Computed values

r²SCAN predicts that ScCuAuIn (F-43m) has a states at Fermi level with spin-orbit coupling of 0.39 per eV per atom. r²SCAN gives ScV6Sn4 (R-3m) a states at Fermi level with spin-orbit coupling of 0.44 per eV per atom. r²SCAN predicts that Pt4B (I41/amd) has a states at Fermi level with spin-orbit coupling of 0.49 per eV per atom and a cohesive energy with spin-orbit coupling of 5.42 eV/atom. r²SCAN predicts that MgPd5Au6 (Cmmm) has a states at Fermi level with spin-orbit coupling of 0.37 per eV per atom. r²SCAN gives CaY2SnC (P4/mmm) a states at Fermi level with spin-orbit coupling of 0.09 per eV per atom. r²SCAN predicts that ZrTaCo (Fmmm) has a states at Fermi level with spin-orbit coupling of 0.77 per eV per atom and a cohesive energy with spin-orbit coupling of 6.06 eV/atom. r²SCAN predicts that Ac2CuRuO6 (I4/m) has a states at Fermi level with spin-orbit coupling of 0.18 per eV per atom. r²SCAN gives K4IO6 (R-3c) a states at Fermi level with spin-orbit coupling of 0.52 per eV per atom. r²SCAN gives CrIr4CuGa2 (P4/mmm) a states at Fermi level with spin-orbit coupling of 0.33 per eV per atom. r²SCAN gives Mg5Pt2 (Ibam) a states at Fermi level with spin-orbit coupling of 0.39 per eV per atom and a cohesive energy with spin-orbit coupling of 3.33 eV/atom. r2SCAN+rVV10 predicts that Rb2PuSnTe4 (P2/m) has a states at Fermi level with spin-orbit coupling of 0.64 per eV per atom. r²SCAN gives Hf2IrGa3 (Cm) a states at Fermi level with spin-orbit coupling of 0.46 per eV per atom. r²SCAN predicts that Ni2Pt8Zn (C2/m) has a states at Fermi level with spin-orbit coupling of 0.86 per eV per atom and a cohesive energy with spin-orbit coupling of 4.87 eV/atom. r²SCAN predicts that Y8AuGe5 (I-4) has a states at Fermi level with spin-orbit coupling of 0.45 per eV per atom. r2SCAN+rVV10 gives BaSrPtSi (R3m) a states at Fermi level with spin-orbit coupling of 0.96 per eV per atom. r²SCAN predicts that ScTaPt2 (Amm2) has a states at Fermi level with spin-orbit coupling of 0.65 per eV per atom and a cohesive energy with spin-orbit coupling of 6.39 eV/atom.